Calculated properties

- SrCa<sub>2</sub>MoO<sub>6</sub> (P-1): r2SCANh calculated band gap 3.8 eV
- ThU<sub>2</sub>Sb<sub>2</sub>N<sub>3</sub> (P4/nmm): r²SCAN calculated band gap 0.0 eV
- K<sub>2</sub>CoAs<sub>2</sub> (Cmcm): r2SCAN+rVV10 calculated band gap 0.0 eV
- lithium hexaboride (LiB<sub>6</sub>) (Fm-3m): PBE calculated band gap 0.9 eV
- La<sub>3</sub>TiBi<sub>5</sub> (P6<sub>3</sub>/mcm): r²SCAN calculated band gap 0.0 eV
- perchloroethane (C<sub>2</sub>Cl<sub>6</sub>) (C2/m): HSE06 calculated band gap 6.0 eV
- LaCo3B2 (Cmcm): r²SCAN calculated band gap 0.0 eV
- Rb3YBr6 (P21/c): HSE06 calculated band gap 5.8 eV